[r²SCAN ΔSCF on r²SCAN+rVV10 geometries] pristine RuAl(110), Si atom (bonded to N and 3 C) of intact adsorbed SiMe3(NMe2), surface coverage 1.00 nm⁻² (remark: its lab check passed, but had no case like this; the hole is probably overscreened in this small cell): EB(Si 2p3/2) (EF = 0, calibrated to one experimental line) = 101.14 eV
[LAK + Boltzmann transport with a constant mean free path] Rh₃Pb₂S₂ [R-3m], DFT-r2SCAN optimised crystal structure (remark: the same calculation in r2SCAN missed its lab check): ordinary RH (B ∥ a, B → 0, 295 K) = -5.81 ×10⁻¹⁰ m³/C, low-field ordinary RH (295 K, H ∥ c) = -2.44 ×10⁻¹⁰ m³/C, orientationally averaged weak-field ordinary Hall coefficient at 295 K = -4.69 ×10⁻¹⁰ m³/C